Simulation summary

TiMnFe2Ir2Al2 in I-4 by GGA-PBEsol -> density of states within about 0.4 eV of the Fermi energy 0.586 states/eV per atom, spin polarization around the Fermi energy 63.33 %, highest spin magnetic moment among all atomic sites 2.846 Bohr magnetons, total energy minus that of the P-4m2 configuration in which 100% of pairs are unlike 43.74 meV atom⁻¹
Nb3MoCu2Al6 in P3m1, +4.5% shear strain between [11-20] and [0001] by r²SCAN -> density of states within about 0.4 eV of the Fermi energy 0.311 states/eV per atom, strain energy per atom 10.96 meV atom⁻¹, shear stress τ 5.222 GPa
KNa2YCl6 in R3, #146, ε_biax = +1.5% in the (0001) plane by MN12-SX -> calculated smallest direct gap 6.104 eV
RuSi in Pmmn by r²SCAN -> formation energy per atom -0.48 eV atom⁻¹ [measured: RuSi (phase not stated): formation enthalpy = -84.5 kJ/mol, or -0.438 eV/atom (298 K)]
AgPtAu6 in I4/mmm, #139, same cell size and shape as MgPtAu6 by MS0 -> calculated energy band gap 0.00 eV
MoPt3Cu2 in P4/mmm, #123, +1% biaxial strain in (001), no Poisson relaxation by EAM (force field) -> strain energy per atom 3.520 meV atom⁻¹, average in-plane stress (tensile positive) 4.021 GPa
Mo3ReS6Te2 in Imm2, -1.5% biaxial strain in the (010) plane by rev-vdW-DF2 -> density of states within about 0.4 eV of the Fermi energy 0.259 states/eV per atom, strain energy per atom 5.737 meV atom⁻¹, average in-plane stress (tensile positive) -3.141 GPa
CoPd2 in Immm, #71 by DFT-LDA -> atomic volume 13.0 Å3/atom